Relaxed structures from a DFT study of interstitial H near the interface of orthorhombic Hf0.5Zr0.5O2(100) on amorphous Al2O3

They can include metastable forms and reference structures, such as a clean host or a free molecule. Learned potentials proposed many of the starting structures, and made any amorphous part.

A periodic cell (Al54HHf25O181Zr25, charge +1), relaxed in r2SCAN:
286
Lattice="11.3069 0 0 0.0483 11.343 0 0 0 24.4208" pbc="T T T"
O 6.237 1.456 0.144
O 1.352 3.408 0.144
O 8.503 6.228 0.087
O 3.61 8.18 0.109
O 4.46 10.752 0.104
O 7.033 3.862 0.152
O 6.834 8.621 0.289
O 10.075 10.077 0.318
O 8.93 2.175 0.442
O 4.527 4.231 0.416
O 11.059 6.446 0.502
O 1.793 10.987 0.553
Zr 6.427 10.894 0.936
Zr 4.113 6.374 1.046
Zr 1.901 1.665 1.144
Zr 8.83 4.306 1.127
Zr 11.114 8.334 1.195
Hf 1.047 5.058 1.407
Hf 9.861 0.61 1.546
Hf 3.248 9.712 1.472
Hf 5.552 2.866 1.568
Hf 7.632 7.323 1.586
O 3.764 1.72 1.877
O 10.608 3.986 2.029
O 6.001 6.194 2.018
O 1.549 8.544 2.039
O 8.182 10.882 1.958
O 9.47 7.95 2.421
O 0.413 1.13 2.493
O 2.778 5.615 2.505
O 5.079 10.155 2.497
O 7.337 3.377 2.611
O 3.864 7.95 2.717
O 6.063 1.154 2.785
O 1.613 3.387 2.763
O 8.392 5.67 2.78
O 10.598 10.269 2.819
O 0.364 6.354 3.092
O 9.382 1.708 3.214
O 4.894 3.943 3.238
O 7.132 8.541 3.207
O 2.638 10.857 3.159
Zr 4.33 0.593 3.77
Zr 11.134 2.872 3.778
Zr 6.597 5.111 3.823
Zr 2.109 7.402 3.786
Zr 8.85 9.683 3.763
Hf 7.556 1.832 4.122
Hf 3.066 4.068 4.11
Hf 9.893 6.35 4.103
Hf 5.316 8.633 4.1
Hf 0.806 10.883 4.104
O 3.162 2.005 4.624
O 5.415 6.564 4.621
O 0.922 8.833 4.629
O 9.99 4.321 4.652
O 7.725 11.104 4.656
O 0.137 1.267 5.134
O 2.404 5.803 5.119
O 9.223 8.086 5.108
O 6.918 3.551 5.201
O 4.685 10.363 5.154
O 5.802 1.287 5.405
O 1.3 3.537 5.397
O 8.088 5.831 5.368
O 3.553 8.103 5.374
O 10.355 10.361 5.416
O 8.837 2.02 5.841
O 11.126 6.543 5.819
O 6.59 8.815 5.836
O 2.08 11.063 5.845
O 4.309 4.261 5.853
Zr 1.947 1.778 6.416
Zr 8.736 4.088 6.427
Zr 4.224 6.338 6.404
Zr 11.009 8.618 6.413
Zr 6.504 10.883 6.421
Hf 9.98 0.608 6.736
Hf 0.965 5.121 6.735
Hf 7.765 7.41 6.723
Hf 5.489 2.868 6.761
Hf 3.26 9.676 6.756
O 6.079 6.228 7.232
O 3.782 1.695 7.3
O 10.578 3.966 7.299
O 1.543 8.551 7.283
O 8.324 10.799 7.313
O 0.455 1.099 7.749
O 2.737 5.646 7.715
O 7.267 3.394 7.786
O 9.531 7.937 7.776
O 5.05 10.183 7.824
O 6.149 1.136 8.046
O 8.45 5.665 7.993
O 3.907 7.937 8.003
O 10.661 10.19 8.023
O 1.61 3.378 8.053
O 9.401 1.741 8.491
O 4.897 3.967 8.497
O 0.377 6.27 8.457
O 7.169 8.489 8.469
O 2.684 10.784 8.504
Zr 6.622 5.153 9.029
Zr 2.124 7.373 9.018
Zr 4.388 0.571 9.059
Zr 11.107 2.853 9.065
Zr 8.854 9.703 9.091
Hf 0.825 10.815 9.308
Hf 7.602 1.848 9.429
Hf 3.096 4 9.373
Hf 9.887 6.388 9.362
Hf 5.385 8.574 9.414
O 5.373 6.532 9.837
O 3.186 1.959 9.933
O 0.927 8.8 9.91
O 10.056 4.358 9.992
O 7.711 11.162 9.971
O 0.186 1.183 10.328
O 2.433 5.722 10.253
O 6.988 3.579 10.384
O 9.298 8.108 10.431
O 4.738 10.327 10.527
O 8.059 5.884 10.557
O 10.304 10.431 10.63
O 5.737 1.342 10.709
O 1.305 3.47 10.727
O 3.525 8.056 10.671
O 6.77 8.881 11.026
O 8.884 2.02 11.168
O 4.351 4.233 11.212
O 11.117 6.603 11.188
O 2.105 10.907 11.191
Zr 1.889 1.548 11.549
Zr 8.633 4.166 11.666
Zr 4.104 6.271 11.654
Zr 11.064 8.756 11.656
Zr 6.522 10.864 11.709
Hf 0.811 5.053 11.893
Hf 7.884 7.421 11.976
Hf 3.396 9.542 12.117
Hf 10.018 0.622 12.175
Hf 5.361 2.755 12.192
O 5.914 6.812 12.383
O 10.461 4.119 12.66
O 2.346 5.947 12.742
O 8.447 10.69 12.707
O 3.446 1.993 12.753
O 1.512 8.551 12.789
O 0.4 1.638 12.952
O 7.105 3.414 12.986
O 8.346 5.724 13.115
O 9.681 8.098 13.148
O 11.112 10.366 13.118
O 6.122 0.937 13.205
O 5.209 9.807 13.207
O 3.821 7.716 13.441
O 7.389 8.277 13.84
O 9.433 1.978 13.909
O 1.375 3.89 13.908
Al 5.63 7.837 13.9
O 2.87 10.48 13.887
Al 10.978 2.981 13.954
O 4.422 3.866 14.09
Al 2.106 7.188 14.055
Al 8.681 9.526 14.084
Al 2.916 2.935 14.168
Al 1.202 9.953 14.189
Al 7.929 2.742 14.37
O 0.31 6.393 14.489
Al 7.7 5.751 14.747
Al 6.411 0.348 14.831
Al 10.184 7.381 14.761
O 5.964 6.125 14.892
Al 4.213 9.995 15.002
Al 4.477 5.209 15.185
O 1.582 8.468 15.284
O 7.783 10.566 15.269
O 8.102 4.156 15.428
Al 0.968 4.975 15.402
O 2.76 5.854 15.357
O 10.033 9.079 15.422
O 7.015 1.82 15.498
O 2.387 2.124 15.534
O 5.243 8.551 15.496
O 10.813 3.877 15.59
O 0.776 11.023 15.627
O 5.024 0.021 15.798
O 8.908 6.63 15.757
Al 1.7 0.927 16.496
O 3.224 10.011 16.521
Al 11.02 10.014 16.584
Al 9.382 4.005 16.662
O 4.408 4.856 16.925
Al 2.209 8.699 16.937
Al 6.081 8.176 17.003
Al 8.208 10.309 16.964
Al 7.342 1.976 17.19
O 1.169 5.234 17.224
O 9.084 2.346 17.28
O 7.842 8.62 17.307
Al 2.914 5.693 17.445
O 9.811 10.935 17.453
Al 4.359 11.048 17.485
O 0.504 1.428 17.732
O 6.495 6.517 17.686
Al 8.654 6.937 17.676
O 3.07 7.418 17.732
O 7.286 0.292 17.772
O 0.733 9.244 17.814
O 2.846 0.725 17.857
O 6.424 3.185 17.891
Al 5.859 4.785 17.904
O 5.356 9.486 17.894
O 8.998 5.112 17.982
Al 10.149 1.243 18.184
O 10.404 7.205 18.189
Al 0.244 5.886 18.593
O 5.043 0.201 19.101
Al 1.684 1.157 19.162
O 3.123 5.391 19.276
Al 0.06 8.385 19.286
Al 6.931 0.106 19.5
O 1.225 7.044 19.494
O 8.135 6.896 19.602
Al 4.976 9.376 19.592
O 1.675 2.907 19.733
O 5.86 4.961 19.662
Al 3.063 7.32 19.706
O 4.932 7.598 19.741
O 10.192 2.15 19.756
O 10.851 4.788 19.79
Al 6.368 6.627 19.776
O 3.189 9.291 19.805
O 0.556 11.257 19.946
Al 9.045 5.169 19.962
O 8.774 0.197 20.05
O 9.827 8.952 20.123
Al 3.064 3.928 20.226
O 4.46 2.871 20.331
O 8.118 3.735 20.338
O 6.798 1.659 20.35
Al 0.079 3.239 20.404
O 6.506 9.977 20.364
O 2.771 0.627 20.538
Al 4.471 1.116 20.487
Al 6.283 3.422 20.509
Al 8.596 2.001 20.632
Al 10.293 10.646 20.608
Al 2.054 10.316 20.738
O 0.818 9.007 20.949
Al 8.893 7.745 21.143
O 9.26 6.039 21.574
O 6.434 6.577 21.611
H 5.503 6.339 21.723
O 3.01 7.215 21.787
O 2.555 4.317 21.94
O 5.046 0.292 21.984
O 0.222 2.801 22.118
Al 6.361 10.256 22.117
O 7.763 8.707 22.188
O 6.21 3.472 22.336
O 8.756 2.051 22.396
O 0.455 6.351 22.422
Al 0.33 8.115 22.37
O 2.757 10.15 22.421
O 10.367 10.663 22.364
O 5.241 8.914 22.486
Al 2.126 5.921 22.629
O 9.921 8.059 22.845
Al 3.554 8.588 22.806
Al 1.812 2.996 22.909
Al 3.67 0.157 23.116
Al 6.453 7.736 23.101
Al 9.018 9.719 23.227
Al 10.021 6.04 23.271
O 2.75 1.616 23.407
Al 10.199 2.495 23.41
O 7.516 10.811 23.408
Al 7.385 2.377 23.527
Al 5.762 4.615 23.608
O 9.958 4.26 23.756
O 5.477 6.348 23.783
O 0.846 8.943 23.807
Al 0.317 10.708 23.821
O 11.142 1.117 24.242
O 2.384 5.837 24.363

A periodic cell (Al54HHf25O181Zr25, charge +1), relaxed in r2SCAN:
286
Lattice="11.3069 0 0 0.0483 11.343 0 0 0 24.4208" pbc="T T T"
O 7.037 3.871 0.146
O 8.493 6.177 0.15
O 3.651 8.191 0.086
O 4.481 10.741 0.088
O 6.191 1.5 0.16
O 1.389 3.446 0.15
O 6.845 8.587 0.23
O 8.92 2.181 0.434
O 4.541 4.275 0.393
O 10.151 10.231 0.379
O 11.074 6.395 0.582
O 1.845 11.055 0.555
Zr 4.137 6.38 0.994
Zr 6.417 10.968 0.987
Zr 8.829 4.314 1.147
Zr 11.07 8.349 1.087
Zr 1.916 1.713 1.158
Hf 1.079 5.067 1.428
Hf 3.24 9.717 1.465
Hf 9.883 0.663 1.57
Hf 5.554 2.914 1.571
Hf 7.628 7.35 1.574
O 3.779 1.748 1.881
O 10.625 3.969 2.023
O 6.002 6.202 1.985
O 1.521 8.54 1.985
O 8.195 10.909 1.966
O 9.486 7.987 2.393
O 0.433 1.159 2.504
O 2.823 5.637 2.486
O 5.067 10.181 2.501
O 7.339 3.4 2.614
O 3.862 7.978 2.704
O 6.071 1.171 2.779
O 1.636 3.405 2.772
O 8.396 5.697 2.799
O 10.586 10.327 2.859
O 9.385 1.75 3.238
O 4.904 3.964 3.248
O 0.395 6.302 3.151
O 7.126 8.564 3.194
O 2.639 10.861 3.16
Zr 4.328 0.61 3.77
Zr 11.145 2.899 3.79
Zr 6.608 5.134 3.828
Zr 2.103 7.422 3.759
Zr 8.855 9.701 3.762
Hf 7.559 1.851 4.132
Hf 3.078 4.094 4.116
Hf 9.906 6.36 4.106
Hf 5.311 8.651 4.093
Hf 0.808 10.897 4.11
O 3.164 2.022 4.626
O 5.419 6.583 4.613
O 0.923 8.842 4.622
O 9.986 4.333 4.661
O 7.729 11.123 4.66
O 0.137 1.284 5.141
O 2.415 5.827 5.116
O 9.227 8.097 5.1
O 6.92 3.571 5.205
O 4.688 10.38 5.154
O 5.802 1.304 5.403
O 1.306 3.556 5.398
O 8.09 5.844 5.377
O 3.557 8.12 5.368
O 10.36 10.37 5.432
O 11.117 6.552 5.838
O 6.593 8.827 5.832
O 8.827 2.031 5.856
O 4.313 4.275 5.86
O 2.085 11.076 5.85
Zr 1.95 1.791 6.417
Zr 8.737 4.101 6.434
Zr 4.222 6.357 6.399
Zr 11.01 8.626 6.413
Zr 6.506 10.894 6.418
Hf 9.98 0.617 6.736
Hf 0.966 5.134 6.734
Hf 7.762 7.421 6.722
Hf 5.49 2.878 6.764
Hf 3.262 9.685 6.753
O 6.076 6.237 7.237
O 3.787 1.701 7.298
O 10.582 3.97 7.3
O 1.544 8.559 7.285
O 8.324 10.802 7.314
O 0.457 1.103 7.747
O 2.739 5.654 7.714
O 7.268 3.4 7.796
O 9.529 7.944 7.775
O 5.052 10.187 7.821
O 6.152 1.14 8.045
O 1.614 3.383 8.048
O 8.447 5.671 7.996
O 3.906 7.941 8.002
O 10.662 10.193 8.023
O 9.4 1.739 8.498
O 4.899 3.971 8.502
O 0.378 6.272 8.464
O 7.167 8.493 8.476
O 2.687 10.786 8.505
Zr 6.621 5.155 9.031
Zr 2.125 7.375 9.017
Zr 4.394 0.568 9.055
Zr 11.11 2.851 9.061
Zr 8.858 9.704 9.083
Hf 0.827 10.811 9.302
Hf 7.602 1.844 9.434
Hf 3.095 4.002 9.368
Hf 9.884 6.388 9.363
Hf 5.381 8.576 9.415
O 5.372 6.533 9.848
O 3.193 1.961 9.921
O 0.924 8.794 9.912
O 10.049 4.354 9.984
O 7.704 11.15 9.975
O 0.19 1.177 10.318
O 2.427 5.719 10.253
O 6.973 3.572 10.399
O 9.284 8.106 10.432
O 4.732 10.327 10.526
O 8.054 5.875 10.556
O 10.304 10.421 10.622
O 5.738 1.333 10.714
O 1.305 3.462 10.714
O 3.52 8.057 10.676
O 6.735 8.861 11.045
O 8.877 2.012 11.167
O 4.339 4.229 11.223
O 11.105 6.593 11.193
O 2.102 10.9 11.186
Zr 1.905 1.543 11.53
Zr 8.641 4.159 11.661
Zr 4.101 6.271 11.654
Zr 11.057 8.742 11.652
Zr 6.516 10.858 11.716
Hf 0.823 5.047 11.885
Hf 7.871 7.412 11.977
Hf 3.387 9.546 12.12
Hf 10.015 0.597 12.159
Hf 5.38 2.759 12.182
O 5.911 6.758 12.419
O 10.473 4.085 12.641
O 3.475 1.955 12.737
O 2.344 5.966 12.734
O 8.442 10.672 12.699
O 1.5 8.54 12.802
O 0.42 1.583 12.931
O 7.114 3.424 13.004
O 8.355 5.712 13.112
O 9.661 8.085 13.135
O 11.091 10.342 13.117
O 6.165 0.949 13.213
O 5.184 9.849 13.22
O 3.824 7.726 13.447
O 1.421 3.869 13.828
O 7.36 8.291 13.815
O 9.446 1.928 13.881
Al 11.015 2.922 13.897
Al 5.629 7.793 13.92
O 2.841 10.466 13.895
O 4.428 3.828 14.11
Al 2.102 7.186 14.058
Al 8.673 9.512 14.078
Al 2.928 2.888 14.15
Al 1.176 9.935 14.199
Al 7.945 2.687 14.35
O 0.286 6.349 14.477
Al 7.698 5.663 14.737
Al 10.165 7.354 14.732
Al 6.41 0.336 14.837
O 5.966 6.068 14.955
Al 4.207 9.983 14.98
Al 4.452 5.165 15.212
O 2.752 5.854 15.341
O 1.552 8.443 15.305
O 7.772 10.543 15.274
O 8.209 4.095 15.412
Al 0.995 4.931 15.36
O 10.022 9.049 15.413
O 7.019 1.808 15.51
O 2.346 2.094 15.508
O 10.928 3.725 15.524
O 5.234 8.532 15.499
O 0.742 10.994 15.637
O 8.832 6.658 15.7
O 5.021 0.003 15.805
Al 1.647 0.917 16.493
O 3.221 9.987 16.505
Al 9.535 3.853 16.589
Al 11.008 9.96 16.607
O 4.293 4.775 16.948
Al 6.035 8.139 17.012
Al 2.193 8.697 16.953
Al 8.179 10.26 16.966
Al 7.35 1.98 17.2
O 1.131 5.217 17.191
O 9.097 2.275 17.317
O 7.793 8.557 17.316
Al 2.837 5.689 17.477
O 9.78 10.855 17.479
Al 4.325 11.03 17.464
Al 8.795 6.922 17.565
O 9.587 5.155 17.724
O 7.247 0.27 17.766
O 2.826 0.723 17.843
O 0.458 1.386 17.751
O 6.252 6.514 17.811
O 3.047 7.417 17.779
O 6.48 3.254 17.874
O 0.776 9.305 17.868
O 5.3 9.42 17.931
Al 5.7 4.755 17.977
O 10.423 7.409 18.024
Al 10.114 1.145 18.29
Al 11.274 5.832 18.425
O 5.006 0.132 19.14
Al 1.651 1.165 19.151
O 3.12 5.42 19.301
Al 11.314 8.369 19.284
O 8.261 6.643 19.401
O 1.083 6.968 19.434
Al 6.976 0.111 19.505
Al 4.942 9.518 19.622
O 1.677 2.928 19.715
O 5.799 4.937 19.747
Al 6.432 6.555 19.726
Al 2.865 7.307 19.715
O 10.204 2.216 19.769
O 3.156 9.277 19.821
O 10.832 4.86 19.922
O 4.92 7.616 19.925
O 8.846 0.229 19.978
O 0.507 11.27 19.967
Al 3.059 3.949 20.242
O 9.734 8.885 20.185
O 6.859 1.69 20.286
O 4.447 2.855 20.327
Al 9.118 5.224 20.289
Al 0.101 3.286 20.416
O 8.132 3.807 20.41
O 6.549 9.989 20.377
O 2.732 0.626 20.517
Al 4.419 1.107 20.494
Al 6.281 3.412 20.549
Al 8.634 2.051 20.635
Al 10.278 10.578 20.644
Al 2.008 10.321 20.739
H 4.961 7.612 20.903
O 0.745 9.011 20.941
Al 8.514 7.753 21.022
O 6.848 6.979 21.383
O 9.297 6.275 21.703
O 2.972 7.267 21.745
O 2.525 4.371 21.932
O 5.065 0.306 21.97
O 0.242 2.83 22.124
Al 6.424 10.283 22.164
O 6.219 3.425 22.344
O 7.892 8.923 22.261
O 8.774 2.05 22.395
Al 0.193 8.218 22.432
O 5.245 8.916 22.406
O 2.781 10.197 22.391
O 10.384 10.623 22.397
O 0.419 6.468 22.482
Al 2.082 5.988 22.624
Al 3.536 8.628 22.804
Al 1.828 3.034 22.917
Al 6.489 7.731 23.006
Al 3.692 0.186 23.129
O 2.789 1.661 23.385
Al 10.214 2.537 23.409
Al 10.019 6.128 23.403
O 9.963 8.114 23.425
Al 9.037 9.785 23.367
O 7.511 10.916 23.505
Al 7.41 2.353 23.564
Al 5.776 4.613 23.568
O 5.516 6.337 23.606
O 9.947 4.289 23.742
O 0.945 9.047 23.773
Al 0.371 10.786 23.849
O 11.184 1.193 24.245
O 2.389 5.872 24.348

A periodic cell (Al54HHf25O181Zr25, charge +1), relaxed in r2SCAN:
286
Lattice="11.3069 0 0 0.0483 11.343 0 0 0 24.4208" pbc="T T T"
O 7.114 3.951 0.032
O 6.193 1.581 0.079
O 3.62 8.176 0.134
O 7.509 8.685 0.12
O 4.512 10.724 0.071
O 1.399 3.411 0.161
O 4.688 4.461 0.224
O 8.624 6.118 0.158
O 10.095 10.071 0.379
O 8.974 2.161 0.475
O 11.135 6.453 0.502
O 1.84 10.99 0.515
Zr 6.425 11.098 0.967
Zr 1.914 1.656 1.145
Zr 4.146 6.375 1.069
Zr 8.865 4.244 1.15
Zr 11.109 8.317 1.244
Hf 1.076 5.066 1.419
Hf 9.879 0.614 1.549
Hf 5.542 3.029 1.46
Hf 7.56 7.209 1.523
Hf 3.26 9.735 1.484
O 3.796 1.796 1.795
O 8.179 10.936 1.956
O 10.657 4.03 2.062
O 1.558 8.598 2.067
O 5.938 6.161 2.227
O 9.446 7.915 2.416
O 0.42 1.127 2.495
O 2.796 5.631 2.527
O 5.095 10.213 2.473
O 7.312 3.403 2.555
O 6.075 1.206 2.699
O 3.873 7.992 2.738
O 1.638 3.387 2.777
O 8.376 5.661 2.796
O 10.582 10.263 2.855
O 0.376 6.408 3.087
O 7.1 8.537 3.11
O 2.65 10.931 3.131
O 9.396 1.757 3.208
O 4.876 3.928 3.213
Zr 4.358 0.636 3.737
Zr 8.814 9.654 3.722
Zr 11.153 2.885 3.787
Zr 2.12 7.425 3.799
Zr 6.594 5.12 3.873
Hf 7.564 1.838 4.081
Hf 3.075 4.078 4.12
Hf 9.888 6.361 4.081
Hf 5.335 8.646 4.1
Hf 0.808 10.891 4.105
O 3.173 2.014 4.623
O 0.945 8.853 4.645
O 7.717 11.112 4.62
O 10.006 4.33 4.658
O 5.445 6.607 4.699
O 0.146 1.272 5.135
O 2.414 5.817 5.133
O 9.219 8.087 5.093
O 4.691 10.383 5.128
O 6.94 3.524 5.193
O 5.803 1.299 5.37
O 1.312 3.544 5.407
O 8.097 5.825 5.384
O 3.559 8.12 5.386
O 10.363 10.364 5.43
O 8.843 2.013 5.83
O 4.349 4.281 5.841
O 11.132 6.555 5.811
O 6.629 8.843 5.809
O 2.087 11.072 5.841
Zr 1.952 1.78 6.416
Zr 8.751 4.078 6.424
Zr 4.23 6.357 6.419
Zr 11.011 8.624 6.409
Zr 6.51 10.898 6.398
Hf 9.983 0.607 6.73
Hf 0.967 5.135 6.733
Hf 7.769 7.413 6.72
Hf 3.262 9.69 6.75
Hf 5.5 2.869 6.754
O 3.792 1.702 7.295
O 10.588 3.971 7.303
O 6.086 6.245 7.256
O 1.543 8.567 7.293
O 8.323 10.807 7.307
O 0.458 1.1 7.749
O 2.738 5.646 7.724
O 7.268 3.401 7.782
O 9.528 7.941 7.769
O 5.055 10.19 7.806
O 6.154 1.143 8.037
O 8.457 5.663 7.998
O 3.906 7.946 8.008
O 10.657 10.192 8.032
O 1.616 3.378 8.059
O 9.403 1.753 8.491
O 4.899 3.968 8.495
O 0.379 6.279 8.457
O 7.168 8.498 8.462
O 2.689 10.796 8.505
Zr 6.626 5.154 9.028
Zr 2.125 7.378 9.019
Zr 4.393 0.574 9.053
Zr 11.112 2.855 9.065
Zr 8.851 9.707 9.085
Hf 0.826 10.818 9.304
Hf 7.607 1.852 9.426
Hf 3.098 4.004 9.372
Hf 9.888 6.386 9.359
Hf 5.389 8.573 9.41
O 5.369 6.532 9.836
O 3.192 1.961 9.937
O 0.933 8.805 9.917
O 10.062 4.359 9.999
O 7.712 11.168 9.969
O 0.188 1.184 10.328
O 2.435 5.724 10.259
O 6.993 3.577 10.386
O 9.302 8.108 10.425
O 4.741 10.325 10.519
O 8.061 5.883 10.558
O 10.304 10.433 10.633
O 5.737 1.342 10.714
O 1.308 3.472 10.732
O 3.523 8.058 10.674
O 6.78 8.887 11.02
O 8.884 2.019 11.175
O 4.353 4.231 11.225
O 11.121 6.603 11.191
O 2.106 10.91 11.194
Zr 1.889 1.552 11.547
Zr 8.632 4.164 11.669
Zr 4.103 6.271 11.651
Zr 11.064 8.755 11.653
Zr 6.525 10.864 11.706
Hf 0.81 5.053 11.899
Hf 7.888 7.42 11.97
Hf 3.392 9.545 12.11
Hf 10.018 0.617 12.171
Hf 5.357 2.749 12.199
O 5.915 6.822 12.358
O 10.461 4.115 12.667
O 8.448 10.687 12.703
O 3.443 1.982 12.765
O 2.354 5.933 12.754
O 1.508 8.541 12.798
O 0.397 1.633 12.954
O 7.099 3.414 12.996
O 8.341 5.719 13.118
O 9.68 8.092 13.139
O 11.111 10.36 13.121
O 6.132 0.938 13.213
O 5.201 9.815 13.2
O 3.82 7.717 13.446
O 7.387 8.278 13.831
O 9.424 1.973 13.922
O 1.376 3.881 13.916
Al 5.636 7.805 13.89
O 2.863 10.464 13.893
Al 10.973 2.972 13.956
O 4.415 3.836 14.134
Al 2.105 7.18 14.054
Al 8.682 9.522 14.076
Al 2.907 2.916 14.184
Al 1.197 9.934 14.192
Al 7.916 2.73 14.378
O 0.308 6.376 14.483
Al 10.178 7.366 14.748
Al 6.406 0.347 14.837
Al 7.692 5.73 14.752
O 5.947 6.097 14.833
Al 4.222 9.958 14.975
Al 4.474 5.197 15.207
O 1.571 8.441 15.296
O 7.785 10.572 15.262
O 8.103 4.139 15.447
Al 0.97 4.965 15.405
O 2.761 5.853 15.385
O 10.033 9.067 15.41
O 6.983 1.829 15.519
O 5.27 8.533 15.481
O 2.365 2.125 15.56
O 10.821 3.854 15.602
O 0.772 11.001 15.635
O 8.907 6.618 15.741
O 5.068 11.332 15.799
Al 1.657 0.926 16.503
O 3.235 9.949 16.504
Al 11.012 9.989 16.585
Al 9.394 3.967 16.67
Al 2.205 8.663 16.944
O 4.432 4.905 16.968
Al 6.137 8.144 16.964
Al 8.207 10.315 16.953
Al 7.319 1.994 17.211
O 1.16 5.248 17.231
O 9.068 2.319 17.31
O 7.857 8.638 17.319
Al 4.328 11.006 17.447
Al 2.911 5.695 17.478
O 6.643 6.469 17.483
O 9.805 10.914 17.451
Al 8.577 6.897 17.648
O 7.255 0.289 17.766
O 2.812 0.668 17.846
O 0.472 1.396 17.757
O 3.074 7.419 17.823
O 0.729 9.217 17.82
Al 5.923 4.861 17.909
O 5.324 9.367 17.897
O 6.435 3.221 17.954
O 9.069 5.094 17.989
Al 10.116 1.2 18.239
O 10.322 7.218 18.2
Al 0.148 5.869 18.554
O 4.999 0.105 19.094
Al 1.655 1.118 19.166
O 3.109 5.418 19.332
Al 11.312 8.377 19.28
Al 6.983 0.097 19.501
O 1.132 7.012 19.485
Al 4.994 9.49 19.571
O 1.686 2.878 19.729
O 5.815 4.984 19.675
O 8.057 6.805 19.71
O 10.197 2.162 19.777
O 10.869 4.768 19.803
Al 2.897 7.29 19.767
O 3.232 9.203 19.862
O 8.807 0.213 19.998
Al 9.076 5.143 19.979
O 0.528 11.216 19.978
O 5.145 7.654 20.104
O 9.816 8.934 20.146
Al 3.059 3.914 20.236
O 6.796 1.635 20.332
O 4.444 2.832 20.275
O 8.094 3.735 20.299
Al 6.441 6.426 20.341
Al 0.101 3.226 20.421
Al 6.255 3.388 20.439
O 6.508 10.018 20.381
O 2.753 0.57 20.512
Al 4.439 1.081 20.467
Al 8.6 2.019 20.629
Al 10.262 10.618 20.675
Al 2.044 10.271 20.752
O 0.827 8.957 20.962
H 5.037 7.872 21.068
Al 8.941 7.712 21.181
O 9.315 5.992 21.595
O 3.027 7.206 21.792
O 2.534 4.307 21.934
O 5.003 0.269 21.964
O 0.23 2.763 22.123
O 6.431 6.243 22.076
O 7.734 8.683 22.062
Al 6.334 10.276 22.127
O 6.209 3.506 22.261
O 8.735 2.076 22.391
O 0.476 6.358 22.431
Al 0.287 8.118 22.407
O 2.771 10.127 22.421
O 10.302 10.589 22.42
O 5.266 8.831 22.501
Al 2.133 5.907 22.648
Al 1.808 2.989 22.919
O 9.881 8.008 22.889
Al 3.537 8.585 22.857
Al 3.65 0.148 23.134
Al 6.607 7.756 23.144
Al 10.07 5.992 23.312
O 2.76 1.619 23.387
Al 7.282 2.483 23.386
Al 10.189 2.463 23.421
Al 6.037 4.958 23.405
Al 8.855 9.59 23.426
O 7.445 10.866 23.384
O 10.044 4.217 23.777
O 0.843 8.936 23.826
Al 0.27 10.681 23.828
O 11.16 1.099 24.237
O 5.906 6.658 24.326
O 2.424 5.842 24.371
